Simulation summary

We ran r²SCAN+rVV10 on C14H10Cl2Cu2N4 (P21/c, No. 14) and found that its stiffness coefficient c11 is 20.2 GPa, its stiffness coefficient c12 is 11.2 GPa, its stiffness coefficient c13 is 12.7 GPa, its stiffness coefficient c22 is 21.2 GPa, its stiffness coefficient c23 is 17.3 GPa and its stiffness coefficient c33 is 29.2 GPa.
We ran r²SCAN+U on Ca2CoO6W (C2/m, No. 12) and found that its stiffness coefficient c46 is -0.5 GPa.
We ran r²SCAN+rVV10 on O13Te5Tm2 (P-1, No. 2) and found that its stiffness coefficient c44 is 25.5 GPa, its stiffness coefficient c55 is 40.6 GPa, its stiffness coefficient c66 is 29.6 GPa, its stiffness coefficient c14 is 8.3 GPa, its stiffness coefficient c15 is -2.1 GPa and its stiffness coefficient c16 is 0.7 GPa.
When AsInTeZn (R3m, No. 160) is calculated with r²SCAN+rVV10, the stiffness coefficient c11 is 97.8 GPa, the stiffness coefficient c12 is 38.3 GPa, the stiffness coefficient c13 is 31.4 GPa, the stiffness coefficient c33 is 103 GPa, the stiffness coefficient c44 is 21.7 GPa and the stiffness coefficient c14 is -8.2 GPa.
We ran r²SCAN on AuPPd5 (P4/mmm, No. 123) and found that its stiffness coefficient c11 is 232 GPa, its stiffness coefficient c12 is 171 GPa, its stiffness coefficient c13 is 132 GPa, its stiffness coefficient c33 is 253 GPa, its stiffness coefficient c44 is 41.9 GPa and its stiffness coefficient c66 is 90.4 GPa.
When chromium heminitride (P2/c, No. 13) is calculated with r²SCAN, the stiffness coefficient c46 is -29.5 GPa.
We ran r²SCAN on Mg2RuZn6 (C2/m, No. 12) (remark: elastically unstable) and found that its stiffness coefficient c11 is 137 GPa, its stiffness coefficient c12 is 53.2 GPa, its stiffness coefficient c13 is 59.0 GPa, its stiffness coefficient c22 is 132 GPa, its stiffness coefficient c23 is 50.4 GPa and its stiffness coefficient c33 is 158 GPa.
When BFeNO (Pmc21, No. 26) is calculated with r²SCAN, the stiffness coefficient c11 is 529 GPa, the stiffness coefficient c12 is 82.1 GPa, the stiffness coefficient c13 is 75.2 GPa, the stiffness coefficient c22 is 535 GPa, the stiffness coefficient c23 is 212 GPa and the stiffness coefficient c33 is 373 GPa.
We ran r²SCAN on AlMn4V3 (Pmmm, No. 47) and found that its stiffness coefficient c44 is 55.6 GPa, its stiffness coefficient c55 is 104 GPa and its stiffness coefficient c66 is 104 GPa.
We ran r²SCAN on Ag4Ge2Sr3 (C2/m, No. 12) and found that its stiffness coefficient c11 is 74.6 GPa, its stiffness coefficient c12 is 35.3 GPa, its stiffness coefficient c13 is 29.4 GPa, its stiffness coefficient c22 is 99.4 GPa, its stiffness coefficient c23 is 35.5 GPa and its stiffness coefficient c33 is 78.7 GPa.
We ran r²SCAN on C3Hf2Ta2 (C2/m, No. 12) and found that its stiffness coefficient c11 is 396 GPa, its stiffness coefficient c12 is 125 GPa, its stiffness coefficient c13 is 159 GPa, its stiffness coefficient c22 is 456 GPa, its stiffness coefficient c23 is 108 GPa and its stiffness coefficient c33 is 466 GPa.
We ran r²SCAN on La8Co3 (R-3) and found that its stiffness coefficient c11 is 29.0 GPa, its stiffness coefficient c12 is 20.4 GPa, its stiffness coefficient c13 is 25.1 GPa, its stiffness coefficient c33 is 44.1 GPa, its stiffness coefficient c44 is 10.2 GPa and its stiffness coefficient c14 is 0.7 GPa.
When AuPdPtZr (I-4m2, No. 119) is calculated with r²SCAN, the stiffness coefficient c11 is 260 GPa, the stiffness coefficient c12 is 166 GPa, the stiffness coefficient c13 is 154 GPa, the stiffness coefficient c33 is 289 GPa, the stiffness coefficient c44 is 93.6 GPa and the stiffness coefficient c66 is 103 GPa.
We ran r²SCAN on RhS5Y6 (C2/m, No. 12) and found that its stiffness coefficient c46 is 13.7 GPa.
We ran r²SCAN+rVV10 on BaCa2Bi2 (P-3m1) and found that its stiffness coefficient c11 is 53.5 GPa, its stiffness coefficient c12 is 23.3 GPa, its stiffness coefficient c13 is 20.5 GPa, its stiffness coefficient c33 is 40.3 GPa, its stiffness coefficient c44 is 24.1 GPa and its stiffness coefficient c14 is 1.5 GPa.
When Rb2MgH4 (Pnma) is calculated with r²SCAN, the stiffness coefficient c11 is 33.3 GPa, the stiffness coefficient c12 is 7.2 GPa, the stiffness coefficient c13 is 8.0 GPa, the stiffness coefficient c22 is 24.6 GPa, the stiffness coefficient c23 is 6.2 GPa and the stiffness coefficient c33 is 24.8 GPa.